First-principles data

Calculations on a surface F atom (bonded to Hf; 0.5 Å below the adsorbate-free surface's top heavy atom) beside intact adsorbed EtSH on fluorinated m-HfO<sub>2</sub>(-111) slab with 18.3 F atoms per nm² of surface (coverage 0.76 per nm²) with r²SCAN+rVV10 (remark: the surface is metastable, as it has a lower form; a bond of the surface opens) yield a F-Hf bond distance of 1.91 Å.